Task: estimate the DFT (PBEsol) result for Ga3AgPtPd3La2 in Cm, No. 8.
Answer: atomic volume 19.2 Å3/atom

Task: estimate the DFT (LDA) result for the (100) surface of Pb4SnSSe4 in I4/m (9.5 Å film).
Answer: VBM depth below vacuum 4.71 eV